First-principles data

Cl on O's site in amorphous InGaZnO4 of low density (5.53 g/cm³), Fermi level at the conduction band minimum, against ½Cl2 and ½O2 | HISS (remark: a learned potential made the glass; not checked against measurements) | standard deviation over sites of the formation energy (charge +1) 0.57 eV